DFT results

In3AlS6 in Cm | r2SCAN+D3(BJ) | lowest zone-centre optic mode frequency (negative when imaginary): -37.40 1/cm
SeS2 in C2 | rev-vdW-DF2 (remark: doubtful: it relaxed to a cell whose proportions differ from the given one's by over 8%) | atomic volume: 23.9 A^3/atom
Ba3La in P4/mmm | HSE06 | average band velocity magnitude at E_F: 2.981 10⁵ m/s
Au2Ni4MnMgN2 in I4/mmm | r²SCAN (remark: not the ground state) | formation energy: -0.28 eV atom⁻¹
AlIrNb6 in Pm-3 | PBEsol+DMFT | maximum dynamically screened moment of a d shell in the paramagnetic state: 0.107 Bohr magnetons | max. d-shell μ_inst: 1.732 Bohr magnetons | quasi-particle mass in units of the bare band mass: 1.102
B3P2Sb in P3m1, -1% biaxial strain in the (0001) plane | HSE06 | calculated band-gap energy: 0.72 eV
In3GaAl2N6 in P3m1, -2.4% biaxial strain in the (0001) plane | HSE06 | unit-cell parameter a: 3.245 Å | unit-cell parameter c: 16.56 Å | ρ_calc: 6.070 g cm⁻³ | mean nearest-neighbour distance: 1.959 Å | shortest bond length from In to its first coordination sphere: 2.071 Å | d_max from In to its first coordination shell: 2.168 Å
In2La4O in I4/mmm | GGA-PBEsol | ρ_calc: 6.614 g cm⁻³ | mean nearest-neighbour distance: 2.789 Å | unit-cell parameter a: 4.890 Å | unit-cell parameter c: 16.83 Å | ⟨d_NN⟩ (In site, 9-fold coordination): 3.412 Å
Hg2CuBS4 in I-4, uniaxially strained by -0.75% along [100] | GGA-PBEsol | atomic volume: 18.7 A^3/atom
MgGeP2O8 in C2/m, -1% uniaxial strain along [001] | LDA | ΔE vs. the undeformed cell: 0.406 meV atom⁻¹ | uniaxial tensile stress (negative in compression): -1.291 GPa
Sr2SSe in P4/mmm | GGA-PBEsol | calculated smallest valence-to-conduction band gap at the same k-point: 2.147 eV
AlNaSe2 in R-3m | SCAN | conduction-band effective mass: 0.36 m_0
Al2AgPdTi2 in P-6m2 | GGA-PBEsol | ρ_0λ within the basal plane: 30.83 10⁻¹⁶ Ω m² | c-axis resistivity–mean free path product: 4.491 10⁻¹⁶ Ω m² | isotropic Poisson ratio (VRH): 0.324 | longitudinal wave speed c_L in a polycrystal: 5.675 km/s | isotropic aggregate V_S: 2.894 km/s | Debye temperature Θ_D from the average sound velocity: 387.0 K
Pb4Se2STe in Cm, [001] axis strained by +2%, remaining dimensions unchanged | HISS+SOC (remark: doubtful: the k-points may have missed a band edge, or a crossing of bands) | calculated smallest valence-to-conduction band gap at the same k-point: 0.866 eV
AuPtTi in P4/nmm | HSE06 (remark: without LO-TO splitting) | ω_max(Γ): 270 1/cm
LaLuSbTe in R3m | r²SCAN | ρ_0λ within the basal plane: 21.68 10⁻¹⁶ Ω m² | c-axis resistivity–mean free path product: 19.22 10⁻¹⁶ Ω m²
Hf2AlC MAX phase in P63/mmc | GGA-PBEsol | elastic stiffness coefficient c33: 266.8 GPa | elastic stiffness coefficient c44: 108.6 GPa | isotropic Poisson ratio (VRH): 0.192 | longitudinal wave speed c_L in a polycrystal: 5.379 km/s | isotropic aggregate V_S: 3.320 km/s | Debye temperature Θ_D from the average sound velocity: 430.2 K
ordered Mg0.75Zn0.25Au in P4/mmm | GAM | atomic volume: 18.3 A^3/atom
YSc2Rh3Ni3In3 in Imm2 | SG4 | average DOS within approximately ±0.4 eV of the Fermi level: 0.649 states/eV per atom | mixing energy relative to ScRhNiIn and YRhNiIn in the F-43m structure: 3.420 meV atom⁻¹
MgZnHgO3 in P2/m, -2% uniaxial strain along [001] | GGA-PBEsol | lowest zone-centre optic mode frequency (negative when imaginary): 63.93 1/cm
ordered GeS1.5Te0.5 in Pm, same cell size and shape as Hf2S3Te | r2SCAN+D3(BJ) | average DOS within approximately ±0.2 eV of the Fermi level: 0.207 states/eV per atom
AgSrP in P63/mmc | HSE06 | calculated band-gap energy: 0.93 eV
In6PAs3Sb2 in P3m1 | GGA-PBEsol | atomic volume: 29.8 A^3/atom
ZnBeS2 in P-4m2, uniaxially strained by +3% along [001] | optB88-vdW | calculated smallest valence-to-conduction band gap at the same k-point: 3.135 eV